BaBeI4 (space group P4/nbm, no. 125) | r2SCAN+rVV10 | computed bandgap 3.6 eV
CuS2Ti (space group P3m1, no. 156) | DFT-r2SCAN | computed bandgap 0.0 eV
Cr3O15W2 (space group C2, no. 5) | DFT-r2SCAN | computed bandgap 2.2 eV
terbium orthoniobate (TbNbO4) (space group P2/c, no. 13) | DFT-r2SCAN (remark: 4f levels left out) | computed bandgap 4.1 eV